- Rh(111) slab, initially bare, with S surface coverage of 8.0 atoms per square nanometre, 0.75 nm² cell: r²SCAN+rVV10 (remark: from a provisional projection; r2SCAN+rVV10's magnetism here may be an artefact) mean S-Rh ICOHP (added S bonded to 3 Rh, in an fcc hollow) -3.20 eV, mean S-Rh bond order ICOBI (added S bonded to 3 Rh, in an fcc hollow) 0.53